Calculated properties

AM05 run on La6SnP2Se3 (space group P-1), neutral P vacancy, 36-atom cell, from the pure elements (remark: doubtful: it includes the strain energy of another functional's geometry) finished: formation energy = 4.02 eV
r²SCAN run on Ag2CuAl (space group P2/m, monoclinic), neutral aluminum vacancy defect, 32-atom cell, from the pure elements finished: formation energy = 1.18 eV
r²SCAN run on Hg7Se2Te5 (space group Cm, monoclinic), neutral mercury-on-tellurium antisite defect (site 4 of 5), 42-atom cell, from the pure elements (remark: doubtful) finished: formation energy = 1.71 eV
HSE06 run on Mg3HfTi2N6 (space group C2/m), neutral Mg vacancy (site 1 of 2), 48-atom cell, from the pure elements (remark: doubtful: it includes the strain energy of another functional's geometry) finished: formation energy = 6.47 eV
PET-OMAD-S (machine-learned potential) run on La2ScPd4Si3 (space group P-4m2, tetragonal), neutral palladium vacancy defect (site 3 of 3), 30-atom cell, from the pure elements finished: formation energy = 1.91 eV
PET-OMAD-S (machine-learned potential) run on Ti8ZnSb2 (space group P-1, triclinic), neutral zinc-on-titanium antisite defect (site 1 of 4), 33-atom cell, from the pure elements finished: formation energy = 0.33 eV
PBEsol run on MgZn5S5Se (space group Pm, monoclinic), neutral sulfur vacancy defect (site 2 of 5), 24-atom cell, from the pure elements finished: formation energy = 3.83 eV
PBEsol run on Cd3Zn2S2Te3 (space group Cm, monoclinic), neutral sulfur vacancy defect (next to 3 Cd and 1 Zn), 30-atom cell, from the pure elements finished: formation energy = 3.02 eV
PET-MAD-S 1.6 (machine-learned potential) run on Tl3TaS3Se (space group R3m, rhombohedral), neutral thallium vacancy defect, 32-atom cell, from the pure elements finished: formation energy = 1.40 eV
HSE06 run on Hf3CrAl3Ge2 (space group P31m, trigonal), neutral aluminum vacancy defect, 27-atom cell, from the pure elements (remark: doubtful: it includes the strain energy of another functional's geometry) finished: formation energy = 0.60 eV
PBEsol run on Hf3Zr3GaBi2 (space group P-62m, hexagonal), neutral zirconium vacancy defect, 27-atom cell, from the pure elements finished: formation energy = 2.65 eV
PBEsol run on Zn7S6Te (space group R3m), neutral Zn vacancy (site 6 of 7), 42-atom cell, from the pure elements finished: formation energy = 2.31 eV
HSE06 run on La2Pd3InSi4 (space group P-4m2, tetragonal), neutral silicon vacancy defect (site 3 of 3), 30-atom cell, from the pure elements (remark: doubtful: it includes the strain energy of another functional's geometry) finished: formation energy = 1.34 eV
HSE06 run on Ti3Ru2 (space group P4/mmm, tetragonal), neutral titanium vacancy defect (site 4 of 4), 40-atom cell, Ru-rich (remark: doubtful: it includes the strain energy of another functional's geometry) finished: formation energy = 1.89 eV
PBEsol run on Ir2PtCuAl8 (space group P422, tetragonal), neutral platinum-on-iridium antisite defect (next to 8 Al and 2 Cu), 24-atom cell, from the pure elements finished: formation energy = -0.14 eV
r2SCAN+SOC run on BaMg9Al3 (space group P-1, triclinic), neutral aluminum vacancy defect (next to 10 Mg), 26-atom cell, from the pure elements (remark: doubtful: it includes the strain energy of another functional's geometry) finished: formation energy = 0.88 eV
r²SCAN run on Ti2Fe2IrRhAl2 (space group P-4m2, tetragonal), neutral iridium vacancy defect, 32-atom cell, from the pure elements finished: formation energy = 4.30 eV
PET-OMat-S (machine-learned potential) run on InAl8 (space group I4/mmm, tetragonal), neutral indium-on-aluminum antisite defect (next to 11 Al and 1 In), 27-atom cell, Al-rich finished: formation energy = -0.03 eV
r²SCAN run on LaCu4Ga6 (space group P-6m2, hexagonal), neutral gallium vacancy defect (12-fold site), 33-atom cell, from the pure elements finished: formation energy = 0.62 eV
PBEsol run on MgLa14Bi (space group P4/mmm, tetragonal), neutral bismuth-on-lanthanum antisite defect (site 4 of 5), 32-atom cell, from the pure elements finished: formation energy = -1.73 eV
r2SCAN+SOC run on Ag3Cu (space group P4/nmm, tetragonal), neutral copper vacancy defect, 32-atom cell, Cu-rich (remark: doubtful: it includes the strain energy of another functional's geometry) finished: formation energy = 0.65 eV
HSE06 run on Ca2CuN2 (space group I4/mmm), neutral Cu interstitial, 25-atom cell, from the pure elements (remark: doubtful: it includes the strain energy of another functional's geometry) finished: formation energy = 1.04 eV
PET-MAD-S 1.6 (machine-learned potential) run on RbAuZnS2 (space group Cmme, orthorhombic), neutral zinc-on-gold antisite defect, 30-atom cell, from the pure elements finished: formation energy = -0.08 eV
r2SCAN+rVV10 run on LaScNi10 (space group Pmmm, orthorhombic), neutral carbon interstitial, 24-atom cell, from the pure elements (remark: doubtful: it includes the strain energy of another functional's geometry) finished: formation energy = 1.23 eV
PET-OMat-S (machine-learned potential) run on BaPd2Al (space group R-3m, rhombohedral), neutral palladium vacancy defect, 52-atom cell, from the pure elements finished: formation energy = 1.46 eV
BEEF-vdW run on Ti2Co2Cu2GaAl (space group P-4m2, tetragonal), neutral gallium-on-copper antisite defect, 32-atom cell, from the pure elements (remark: doubtful: it includes the strain energy of another functional's geometry) finished: formation energy = 0.13 eV
PBEsol run on RbVP2S7 (space group C2, monoclinic), neutral interstitial phosphorus, 33-atom cell, from the pure elements finished: formation energy = 0.69 eV
PET-OMAD-S (machine-learned potential) run on Mo2AsS2 (space group P-1, triclinic), neutral arsenic vacancy defect, 30-atom cell, from the pure elements finished: formation energy = 2.34 eV
r²SCAN run on In3AlN3As (space group Pm, monoclinic), neutral indium-on-aluminum antisite defect, 32-atom cell, from the pure elements finished: formation energy = 2.20 eV
optB86b-vdW run on In7PAs4Sb2 (space group R3m, rhombohedral), neutral arsenic-on-indium antisite defect (site 3 of 7), 42-atom cell, from the pure elements (remark: doubtful: it includes the strain energy of another functional's geometry) finished: formation energy = 1.05 eV
PBEsol run on Cs2MnF2Cl4 (space group I4/mmm, tetragonal), neutral manganese vacancy defect, 36-atom cell, from the pure elements (remark: doubtful: the cell's symmetry or starting geometry may have kept it from a lower structure) finished: formation energy = 10.60 eV
r2SCAN+D3(BJ) run on Pt5S3Se6Te (space group P3m1), neutral Se-on-S antisite (site 3 of 3), 45-atom cell, from the pure elements finished: formation energy = 0.04 eV